{"compound": "CH2N adsorbed on Al/Cu-terminated η2-CuAl(001) (axes b < c < a)", "method": "rev-vdW-DF2", "shortest bond from adsorbate N to surface Al [Å]": 2.01, "C-H bond length within the adsorbate [Å]": 1.10, "C-N bond length within the adsorbate [Å]": 1.28}